Computed values

HSE06@PBE gives a neutral vacancy on the O sublattice (site 1 of 4) in monoclinic LaYNb2O8 (C2) (periodic cell with 24 atoms) a calculated largest gap near EF of 3.446 eV and a calculated energy gap between occupied and unoccupied states of 1.822 eV. GGA-PBEsol predicts that a neutral vacancy on the N sublattice in alpha-gallium mononitride (supercell of 36 atoms, under gallium-rich conditions) has an energy of formation of 2.7 eV. DFT-LDA predicts that a (001)-oriented slab of Fe2CoO3 (~13 Å thick, outermost Fe replaced by Sn) has a net magnetization of 1.1 μ_B/atom. GGA-PBEsol predicts that a neutral vacancy on the Sn sublattice in trigonal ordered Sn0.125Ge0.75Si0.125 (P3m1) (relative to the pure elements, supercell of 32 atoms) has an energy of formation of 1.6 eV. PBEsol+D3 predicts that cubic ordered Cs0.75Rb0.25Cl (Pm-3m) (remark: doubtful: it includes the strain energy of another functional's geometry) has a mixing enthalpy with respect to Fm-3m CsCl and Fm-3m RbCl of 8.464 meV atom⁻¹. DFT-LDA gives rhombohedral YScAl2O6 (R3) a formation energy of -3.7 eV per atom. GGA-PBEsol predicts that Ru on the Mo site in a sheet of ordered W0.5Mo0.5O2 (sublattice concentration 1/6) has an electron affinity χ of 5.9 eV. HSE06@PBE predicts that monoclinic BiSb3SeTe5 (Cm) has a calculated E_gap of 0.6 eV. WC gives a sheet of ScSbSeTe2 (remark: doubtful) an ionization potential (IP) of 5.8 eV. GGA-PBE predicts that a neutral Sn-on-Co antisite in quaternary Heusler MnCoNiSn (F-43m) (32-atom cell) has a mean outward relaxation of the nearest neighbours around the defect of 0.147 Å and a max. displacement of host atoms of 0.186 Å. r²SCAN+rVV10 predicts that monoclinic ordered Sn0.5Ge0.5C (P2_1/m) (remark: doubtful: it includes the strain energy of another functional's geometry) has a formation energy of 0.6 eV per atom. RPBE predicts that SiGeS4O12 (P-1) (remark: doubtful: it includes the strain energy of another functional's geometry) has a formation energy of -1.1 eV per atom. r²SCAN gives neutral Ga on the Sb site (site 3 of 3) in monoclinic In4GaAs2Sb3 (Cm) (periodic cell with 30 atoms) a calculated energy gap between occupied and unoccupied states of 0.000 eV. GGA-PBEsol gives wurtzite copper monochloride(11-20) surface (slab thickness = 7.4 Å) a surface energy per unit area of 0.1 J/m². HSE06@PBE predicts that a neutral vacancy on the H sublattice (site 2 of 3) in monoclinic CsLiH4SO5 (Cm) (periodic cell with 24 atoms) has a calculated largest gap near EF of 4.588 eV, a calculated energy gap between occupied and unoccupied states of 1.089 eV, a total spin magnetic moment of the cell of 1 μ_B and a maximum atom-resolved spin moment of 0.161 μ_B. r²SCAN+rVV10 predicts that orthorhombic ordered W0.5Mo0.5Se2 (Pmma) (remark: doubtful: it includes the strain energy of another functional's geometry) has a formation energy of -0.7 eV per atom. GGA-PBEsol predicts that a neutral vacancy on the O sublattice (site 1 of 4) in tetragonal Sr2CaTa3O9 (P4/mmm) (relative to the pure elements, supercell of 30 atoms) has an energy of formation of 6.1 eV. HSE06@PBE gives orthorhombic Sr3As4(010) surface (Fdd2) (slab thickness = 4.4 Å) a calculated E_gap of 1.7 eV. r²SCAN+rVV10 gives F on the O site (site 3 of 3) in orthorhombic chromic anhydride (Ama2) (sublattice concentration 1/24) a cell parameter a of 5.680 Å, a lattice constant b of 8.257 Å, a c of 4.687 Å, a ⟨dNN⟩ (dopant site, 2-fold coordination) of 1.868 Å and a change in average atomic volume of 0.056 %. r²SCAN gives monoclinic TiMoSi4 (P2/c) a N(E) within ~0.4 eV of EF of 0.366 states/eV per atom. DFT-LDA gives a neutral vacancy on the S sublattice (next to 3 V) in hexagonal MoVS4 (P-6m2) (relative to the pure elements, supercell of 24 atoms) (remark: doubtful: it includes the strain energy of another functional's geometry) an energy of formation of 2.1 eV. r²SCAN predicts that cubic Li6VCl8 (Fm-3m) has a formation energy of -2.0 eV per atom. GGA-PBEsol gives monoclinic Sr2CaMgC4O12 (Pm) (remark: doubtful: it includes the strain energy of another functional's geometry) a formation energy of -2.3 eV per atom. r²SCAN gives NbWTi2O8 (Pm) a cell parameter a of 4.765 Å, a lattice constant b of 2.899 Å, a c of 9.522 Å, a density ρ of 6.319 g cm⁻³, an avg. NN distance rNN of 1.950 Å and a β angle of the conventional unit cell of 90.13 degrees.